{"formula": "Rb2CdSnCl6", "sg": "R-3", "case": "(10-10) surface, 4.4 Å film", "xc": "LDA", "remark": "doubtful: it includes the strain energy of another functional's geometry", "specific surface energy [J/m2]": 0.2}
{"formula": "AlMo2Ti3", "sg": "P4/mmm", "case": "neutral Ti-on-Mo antisite, 24-atom cell, chemical potentials of the pure elements", "xc": "PET-MAD-S 1.6 (machine-learned potential)", "ΔE_f [eV]": 0.4}
{"formula": "BiCuO2", "sg": "C2/m", "xc": "r2SCAN+D3(BJ)", "volume [A^3/atom]": 17}
{"formula": "C7Ta3Ti2V2", "sg": "R-3m", "xc": "optB88-vdW", "density of electronic states g(E) within roughly 0.4 eV on either side of the Fermi level [states/eV per atom]": 0.367}
{"formula": "Ti2CuAl3", "sg": "P63/mmc", "xc": "HSE06", "net magnetic moment μ [μ_B/atom]": 0.3}
{"formula": "GaIn6Mg2", "sg": "Immm", "xc": "MS-PBEl", "remark": "doubtful: it includes the strain energy of another functional's geometry", "formation enthalpy [eV per atom]": -0.1}
{"formula": "HfO3Sr", "sg": "Pnma", "case": "K atom occupying a Sr lattice site, substituted fraction x = 1/8", "xc": "rev-vdW-DF2", "remark": "doubtful", "cell spin magnetic moment [μ_B]": 0.001, "highest spin magnetic moment among all atomic sites [μ_B]": 0.000}
{"formula": "CSc2(10-10)", "sg": "P-3m1", "case": "8.5 Å thick layer", "xc": "r²SCAN", "density of electronic states g(E) within roughly 0.2 eV on either side of the Fermi level [states/eV per atom]": 1.008}
{"formula": "BrClZr", "sg": "R3m", "case": "nanosheet, 1-layer-thick film", "xc": "r²SCAN", "remark": "doubtful", "ionisation energy [eV]": 4.2}
{"formula": "AsCa2NZn(010)", "sg": "P2_1/m", "case": "5.7 Å thick layer", "xc": "r²SCAN", "calculated band gap E_g [eV]": 1.2}
{"formula": "Mg2AgGaSe4", "sg": "I-42m", "case": "(100) surface, 8.9 Å film", "xc": "r²SCAN", "conduction band minimum below the vacuum level [eV]": 4.6}
{"formula": "GaO5SrW(110)", "sg": "C2/c", "case": "10.3 Å thick layer", "xc": "HSE06", "electron work function [eV]": 2.5}
{"formula": "C5MoW4", "sg": "P-6m2", "case": "O atom occupying a C lattice site (site 1 of 3), with 20% oxygen", "xc": "vdW-DF2", "density of electronic states g(E) within roughly 0.4 eV on either side of the Fermi level [states/eV per atom]": 0.185}
{"formula": "AgCu7", "sg": "I4/mmm", "case": "(100) surface, 5.5 Å film", "xc": "r²SCAN", "density of electronic states g(E) within roughly 0.2 eV on either side of the Fermi level [states/eV per atom]": 0.296}
{"formula": "CSc5(11-20)", "sg": "R-3m", "case": "6.5 Å thick layer", "xc": "HSE06", "calculated band gap E_g [eV]": 0.0}
{"formula": "AlAsCdSe", "sg": "R3m", "xc": "r²SCAN", "B_0 [GPa]": 63}
{"formula": "GaVO4", "sg": "Cmcm", "case": "(110) surface, 13.8 Å film", "xc": "vdW-DF-C09", "conduction band minimum below the vacuum level [eV]": 3.7}
{"formula": "SrCaMg4O6", "sg": "C2/m", "xc": "rigid-ion Morse (force field)", "G_H [GPa]": 52.92, "isotropic Young's modulus in the Voigt–Reuss–Hill (VRH) scheme [GPa]": 137.8, "highest Gamma-point phonon wavenumber of the calculated cell [1/cm]": 657.5, "Voigt-Reuss-Hill Poisson ratio ν_VRH": 0.302, "polycrystalline longitudinal elastic wave velocity v_l [km/s]": 7.093, "transverse acoustic velocity v_T in polycrystalline form [km/s]": 3.776}
{"formula": "HfZrVS6", "sg": "Cm", "xc": "HSEsol", "remark": "doubtful", "calculated band gap E_g [eV]": 0.7}
{"formula": "OsSbTe", "sg": "P2_1/c", "case": "Ru atom occupying an Os lattice site, substituted fraction x = 1/16", "xc": "r²SCAN", "substitution energy [eV]": -0.7}
{"formula": "Hf5PtZn4(101)", "sg": "P4/mmm", "case": "12.9 Å thick layer", "xc": "SOGGA", "electron work function [eV]": 4.0}
{"formula": "Bi2Cl2MgMnS4", "sg": "C2/m", "case": "neutral Cl self-interstitial, 30-atom cell, chemical potentials of the pure elements", "xc": "HSE06", "remark": "not the ground state; doubtful: it includes the strain energy of another functional's geometry", "ΔE_f [eV]": 1.7}
{"formula": "CsCuNa2S2(100)", "sg": "I4/mmm", "case": "4.9 Å thick layer", "xc": "HSE06", "ionisation energy [eV]": 4.0}
{"formula": "Ge2W", "sg": "P6_222", "xc": "PBEsol", "C33 [GPa]": 377.9, "C44 [GPa]": 101.2, "Voigt-Reuss-Hill Poisson ratio ν_VRH": 0.265, "polycrystalline longitudinal elastic wave velocity v_l [km/s]": 5.244, "transverse acoustic velocity v_T in polycrystalline form [km/s]": 2.963, "θ_D from the mean sound velocity [K]": 398.3}
{"formula": "SrPtIn", "sg": "Pnma", "case": "(010) surface, 4.5 Å film", "xc": "r²SCAN", "specific surface energy [J/m2]": 0.7}
{"formula": "Rh4Ni", "sg": "R-3m", "case": "(0001) surface, 10.7 Å film", "xc": "PBEsol+DMFT", "largest long-lived d-shell local moment in the paramagnetic state [μ_B]": 0.282, "largest unscreened (instantaneous) d-shell local moment [μ_B]": 1.348, "m*/m_band": 1.450}
{"formula": "1T-Se2Ti", "case": "Mo atom occupying a Ti lattice site, substituted fraction x = 1/9", "xc": "HSE06", "remark": "doubtful: it includes the strain energy of another functional's geometry", "substitution energy [eV]": 2.6}
{"formula": "AlCoMnPt", "sg": "F-43m", "xc": "PBEsol", "density of electronic states g(E) within roughly 0.2 eV on either side of the Fermi level [states/eV per atom]": 0.235, "average v_F [10⁵ m/s]": 6.914, "spin polarization near E_F [%]": 83.16, "G_H [GPa]": 84.13, "isotropic Young's modulus in the Voigt–Reuss–Hill (VRH) scheme [GPa]": 221.8, "C11 [GPa]": 264.4}
{"formula": "Sc2Te3", "sg": "R-3", "xc": "MACE-MPA-0 (machine-learned potential)", "G_H [GPa]": 23.94, "isotropic Young's modulus in the Voigt–Reuss–Hill (VRH) scheme [GPa]": 58.53, "C11 [GPa]": 65.24, "C12 [GPa]": 17.27, "C13 [GPa]": 21.15, "C33 [GPa]": 67.18}
{"formula": "perovskite O3VY", "sg": "Pnma", "case": "Ba atom occupying an Y lattice site, with 25% barium", "xc": "AM05+U", "cell spin magnetic moment [μ_B]": 7, "highest spin magnetic moment among all atomic sites [μ_B]": 1.866}
{"formula": "Hf3S8Te2Zr2", "sg": "P-3m1", "case": "neutral Zr-on-Hf antisite (site 2 of 2), periodic cell with 45 atoms", "xc": "r²SCAN", "density of electronic states g(E) within roughly 0.4 eV on either side of the Fermi level [states/eV per atom]": 0.229}
{"formula": "LaAgSb2", "sg": "P4/nmm", "case": "(100) surface, 4.4 Å film", "xc": "MACE-MPA-0 (machine-learned potential)", "specific surface energy [J/m2]": 0.7}